First-principles data

Q: What does rVV10 give for MgV2F6 in C2/m, no. 12 (remark: not the ground state; without LO-TO splitting)?
A: The highest Γ-point phonon frequency is 459 cm^-1.